Ba2PaBr8 (C2/m); r²SCAN+rVV10 shifted to the HSE06 gap; refractive index at long wavelengths: 1.73; electronic permittivity: 2.99; refractive index at 589 nm: 1.76; birefringence at long wavelengths: 0.042; birefringence at 589 nm: 0.045; Abbe number: 38
Nd2TiO5 (Pnma); r²SCAN shifted to the HSE06 gap; refractive index at long wavelengths: 1.99; electronic permittivity: 3.95; refractive index at 589 nm: 2.03; birefringence at long wavelengths: 0.017; birefringence at 589 nm: 0.017; Abbe number: 36